Q: What does r2SCAN on r2SCAN+rVV10 geometries give for a surface O atom (bonded to Si, and to Si of the adsorbate; level with the adsorbate-free surface's top heavy atom) beside the adsorbed product of the step O-H* + SiMe3(NEt2) → O-SiMe2(NEt2)* + CH4 on α-cristobalite SiO2(101) with 4.9 single silanols per nm² (coverage 0.61 per nm²) (remark: the product may have lower forms)?
A: The ground-state QTAIM charge of O is -1.63 e and the Bader charge of O with the core hole (hole charge included) is -0.91 e.

Task: estimate the r2SCAN on r2SCAN+rVV10 geometries result for a surface O atom (bonded to 2 Al, and to Ta of the adsorbate; level with the adsorbate-free surface's top heavy atom) beside the adsorbed product of the step O-H* + TaCl5 → O-TaCl4* + HCl on hydroxylated α-Al2O3(0001), with 15.3 bridging OH per nm² (coverage 0.73 per nm²) (remark: the product may have lower forms).
Answer: ground-state QTAIM charge of O -1.34 e and Bader charge of O with the core hole (hole charge included) -0.83 e

Task: estimate the DFT-r2SCAN result for the N_i–Si_Hf center in monoclinic hafnia (charge +1, atom: O with 1 N at 1.42 Å and 2 Hf at 2.11 to 2.26 Å, 1.4 Å from the defect).
Answer: O Bader charge q (ground state) -0.88 e and O Bader charge variation ΔQ with respect to the perfect lattice 0.41 e

Q: What does DFT-r2SCAN give for the Zn_Ga–Ga_Zn center in monoclinic InGaZnO4 (IGZO) (space group P2/m, No. 10) (row-ordered Ga/Zn, charge state 0)?
A: The q_Bader(O) for one atom 1.3 Å from the defect center is -1.30 e, the q_Bader(O) for one atom 1.5 Å from the defect center is -1.31 e, the q_Bader(Zn) for one atom 1.6 Å from the defect center is 1.32 e, the q_Bader(Ga) for one atom 1.6 Å from the defect center is 1.94 e, the q_Bader(O) for one atom 2.6 Å from the defect center is -1.29 e and the avg. Bader charge (2 O sites, 2.7 Å from defect center) is -1.31 e.